Computed values

Zn at the Σ27 (115)[1-10] symmetric tilt grain boundary in fcc Cu, 1.0 solute atoms per nm² | RPBE (remark: the same calculation in r2SCAN missed its lab check; may depend on the cell's size) | impurity segregation energy at its preferred segregation site, relative to its preferred site in bulk copper (negative if bound) -0.09 eV